Computed values

DFT-r2SCAN gives AgRhSe$_4$ (P2/m) a plasma energy of 1.28 eV, an rms band velocity at the Fermi level of 3.03 ×10⁵ m/s, a bulk resistivity × electron mean free path of 96.5 ×10⁻¹⁶ Ω m², a min. plasma freq. of 0.59 eV, a Drude plasma energy (maximum over directions) of 1.55 eV and a best-axis ρλ of 67.0 ×10⁻¹⁶ Ω m².

r2SCAN+rVV10 gives La$_8$Ir$_3$AsTe$_4$ (R-3m) a plasma energy of 2.21 eV, an rms band velocity at the Fermi level of 3.25 ×10⁵ m/s, a bulk resistivity × electron mean free path of 34.7 ×10⁻¹⁶ Ω m², a min. plasma freq. of 1.89 eV, a Drude plasma energy (maximum over directions) of 2.74 eV and a best-axis ρλ of 24.7 ×10⁻¹⁶ Ω m².

DFT-r2SCAN gives ScNbAs (Pnma) a plasma energy of 2.91 eV, an rms band velocity at the Fermi level of 3.77 ×10⁵ m/s, a bulk resistivity × electron mean free path of 22.4 ×10⁻¹⁶ Ω m², a min. plasma freq. of 2.30 eV, a Drude plasma energy (maximum over directions) of 3.42 eV and a best-axis ρλ of 15.4 ×10⁻¹⁶ Ω m².

DFT-r2SCAN predicts that ScFeCoB2 (I-4m2) has a plasma energy of 4.11 eV, an rms band velocity at the Fermi level of 4.21 ×10⁵ m/s, a bulk resistivity × electron mean free path of 13.5 ×10⁻¹⁶ Ω m², a min. plasma freq. of 3.89 eV, a Drude plasma energy (maximum over directions) of 4.51 eV and a best-axis ρλ of 12.7 ×10⁻¹⁶ Ω m².

DFT-r2SCAN predicts that Ce$_4$PaS$_{10}$ (I4/m) has a plasma energy of 0.37 eV, an rms band velocity at the Fermi level of 0.38 ×10⁵ m/s, a bulk resistivity × electron mean free path of 145 ×10⁻¹⁶ Ω m², a min. plasma freq. of 0.34 eV, a Drude plasma energy (maximum over directions) of 0.43 eV and a best-axis ρλ of 115 ×10⁻¹⁶ Ω m².

r2SCAN+rVV10 gives Y$_4$PdTeSe$_2$ (P2/m) a plasma energy of 2.94 eV, an rms band velocity at the Fermi level of 3.89 ×10⁵ m/s, a bulk resistivity × electron mean free path of 23.3 ×10⁻¹⁶ Ω m², a min. plasma freq. of 2.44 eV, a Drude plasma energy (maximum over directions) of 3.35 eV and a best-axis ρλ of 18.1 ×10⁻¹⁶ Ω m².

r2SCAN+rVV10 gives La$_6$BiP$_2$Te$_3$ (C2/m) a plasma energy of 2.35 eV, an rms band velocity at the Fermi level of 4.25 ×10⁵ m/s, a bulk resistivity × electron mean free path of 40.4 ×10⁻¹⁶ Ω m², a min. plasma freq. of 1.98 eV, a Drude plasma energy (maximum over directions) of 2.78 eV and a best-axis ρλ of 28.3 ×10⁻¹⁶ Ω m².

r2SCAN+U+rVV10 gives VS$_2$F$_5$ (P1) a plasma energy of 2.42 eV, an rms band velocity at the Fermi level of 2.78 ×10⁵ m/s, a bulk resistivity × electron mean free path of 53.0 ×10⁻¹⁶ Ω m², a min. plasma freq. of 0.06 eV, a Drude plasma energy (maximum over directions) of 4.18 eV and a best-axis ρλ of 18.6 ×10⁻¹⁶ Ω m².

DFT-r2SCAN gives Ni$_2$RhZn (Cmmm) a plasma energy of 5.90 eV, an rms band velocity at the Fermi level of 4.29 ×10⁵ m/s, a bulk resistivity × electron mean free path of 6.45 ×10⁻¹⁶ Ω m², a min. plasma freq. of 5.16 eV, a Drude plasma energy (maximum over directions) of 6.66 eV and a best-axis ρλ of 5.20 ×10⁻¹⁶ Ω m².

DFT-r2SCAN predicts that CrCoRh$_6$ (P4/mmm) has a plasma energy of 5.67 eV, an rms band velocity at the Fermi level of 4.28 ×10⁵ m/s, a bulk resistivity × electron mean free path of 7.05 ×10⁻¹⁶ Ω m², a min. plasma freq. of 5.66 eV, a Drude plasma energy (maximum over directions) of 5.67 eV and a best-axis ρλ of 6.94 ×10⁻¹⁶ Ω m².

DFT-r2SCAN predicts that TiRhPtGa (I-4m2) has a plasma energy of 2.60 eV, an rms band velocity at the Fermi level of 4.60 ×10⁵ m/s, a bulk resistivity × electron mean free path of 37.8 ×10⁻¹⁶ Ω m², a min. plasma freq. of 1.87 eV, a Drude plasma energy (maximum over directions) of 3.65 eV and a best-axis ρλ of 21.3 ×10⁻¹⁶ Ω m².

r2SCAN+U predicts that Pu2F5 (Ibam) has a plasma energy of 0.40 eV, an rms band velocity at the Fermi level of 0.24 ×10⁵ m/s, a bulk resistivity × electron mean free path of 76.9 ×10⁻¹⁶ Ω m², a min. plasma freq. of 0.36 eV, a Drude plasma energy (maximum over directions) of 0.44 eV and a best-axis ρλ of 67.2 ×10⁻¹⁶ Ω m².